DFT results

Mg3Zn2O5 in C2/m
functional: LDA
shortest interatomic distance: 2.067 Å